Calculated properties

crystal & space group & system & functional & remark & ΔE$_f$ [eV/atom] \\
\hline
Mg4MnSTe4 & I-4 & - & HSE06 & doubtful: it includes the strain energy of another functional's geometry & -1.06 \\
NbOF$_2$ & P4/mmm & - & r2SCAN & - & -3.02 \\
Zr$_4$Ti$_4$ZnAg$_3$ & I4mm & - & SevenNet-l3i5 (machine-learned potential) & - & -0.10 \\
CaAuZn3 & I4mm & - & vdW-DF3-opt2 & - & -0.39 \\
Ag$_{12}$Bi$_3$Sn & P4/mmm & - & PBEsol & - & 0.05 \\
Y2MnPd4As3 & P-4m2 & - & r2SCAN & doubtful: it includes the strain energy of another functional's geometry & -0.89 \\
Hf$_3$MoC$_3$N & Amm2 & - & PET-MAD-S 1.6 (machine-learned potential) & - & -1.08 \\
Ca3HfZrO7 & I4mm & - & r2SCAN & - & -3.47 \\
Mo$_2$RhCo & P4/mmm & - & BLYP & doubtful: it includes the strain energy of another functional's geometry & -0.01 \\
ScLaAl2O6 & P-3m1 & - & SevenNet-l3i5+D3(BJ) (machine-learned potential) & - & -3.19 \\
La5As4P & I4/mmm & - & PET-OMat-S (machine-learned potential) & - & -1.56 \\
YNi$_2$Al$_3$ & P6/mmm & - & PBE & - & -0.66 \\
Hf$_2$TiRuO$_8$ & C2/m & - & PBEsol & - & -2.78 \\
tungsten sulfide selenide (WSeS) & C2/m & C2/m site ordering, fraction of unlike pairs = 55% & PET-OMAD-S+D3(BJ) (machine-learned potential) & - & -0.80 \\
Ni$_6$Al$_5$Ge & Cmmm & - & PBEsol & - & -0.60 \\
Pd$_3$CoPtNi$_5$ & Pm & - & PET-OMat-S (machine-learned potential) & - & 0.00 \\
Pt$_2$PdMn$_3$ & P3m1 & ferromagnetic & vdW-DF-C09 & doubtful: it includes the strain energy of another functional's geometry & 0.08 \\
Zr2CrTi2Mn & Cmcm & - & PET-OMat-S (machine-learned potential) & - & -0.05 \\
Ru$_2$NiAgAl$_6$ & Amm2 & - & HSE06 & - & -0.58 \\
GdMnRuPb$_2$ & I$\bar{4}$m2 & - & SOGGA11 & doubtful: it includes the strain energy of another functional's geometry & -0.08 \\
GaAl$_5$SbAs$_5$ & Pmm2 & - & LDA & doubtful: it includes the strain energy of another functional's geometry & -0.40 \\
SiZrTi2O8 & P422 & - & LDA & doubtful: it includes the strain energy of another functional's geometry & -3.06 \\
Ti2AlC MAX phase & P63/mmc & - & optB88-vdW & - & -0.79 \\
cubic perovskite TlNiF$_3$ & - & - & HSE06 & - & -2.20 \\
PuPd$_3$C & Pm$\bar{3}$m & - & PBEsol & - & -0.03 \\
TiRu$_4$NiAl$_2$ & R$\bar{3}$m & - & SevenNet-l3i5 (machine-learned potential) & - & -0.51 \\
TiNbCo$_2$Cu & P4$_2$/mnm & - & HSE06 & doubtful: it includes the strain energy of another functional's geometry & 0.09 \\
LuFeSi & Cmcm & - & PET-OMat-S (machine-learned potential) & - & -0.57 \\
Cu$_5$NiAl$_6$ & Cmmm & - & PET-OMat-S (machine-learned potential) & - & -0.26 \\
MnSnNi$_6$ & P4/mmm & - & AM05 & doubtful: it includes the strain energy of another functional's geometry & -0.13 \\
InAlS2Se & Cmc21 & - & LDA & doubtful: it includes the strain energy of another functional's geometry & -0.88 \\
Li$_2$YbGdF$_8$ & I$\bar{4}$ & - & SevenNet-0 (machine-learned potential) & - & -3.36 \\